DFT results

compound & symmetry & functional & orbital moment of V for c-axis magnetisation [Bohr magnetons] & orbital moment per V atom (M ∥ a) [Bohr magnetons] \\
\hline
Cl$_6$LiNa$_2$V & R3 & r2SCAN with spin–orbit coupling & -0.021 & -0.037 \\